{"compound": "TiS₃", "space_group": "P2₁/m", "system": "N_S (site 2 of 3), 1 in 24", "method": "r²SCAN+D3(BJ)", "net spin moment of the cell [μB]": 1, "largest spin moment on one atom [μB]": 0.072}
{"compound": "ordered Mg₀.₅Hg₀.₅Se", "space_group": "P3m1", "system": "Sb_Se (next to 1 Hg and 3 Mg), 25% Sb", "method": "DFT-r2SCAN", "lattice constant a [Å]": 4.275, "lattice constant c [Å]": 7.411, "mean distance from the doped site to its 4 nearest neighbours [Å]": 2.812, "change in volume per atom [%]": 5.050}